DFT results

Crystal  Symmetry  Functional  Heat of formation [eV per atom]
In3BNAs3  R3m  DFT-r2SCAN  0.5